ordered CuIn₀.₅Al₀.₅Se₂ (space group I-4), (102) facet; r2SCAN; surface energy γ 0.50 J/m^2
W₈Cu₃Y₄NaO₃₂ (space group C2); HSE06; ΔE_f -2.36 eV atom⁻¹
Mg6HfO8 (space group Fm-3m); r2SCAN; volume 10.5 Å³ per atom
LaGe (space group Cmcm), (150) facet; r2SCAN+rVV10; workfunction 2.87 eV